First-principles data

## SrPtSn2Sb in I4mm
r2SCAN meta-GGA results
volume: 27 A^3/atom